Computed values

Within SevenNet-0 (machine-learned potential), Re₃WS₆Se₂ (P3m1) (remark: doubtful: it includes the strain energy of another functional's geometry) is found to have a formation energy referenced to the P3m1 phases of W₂S₃Se and Re₂S₃Se of 25.18 meV per atom.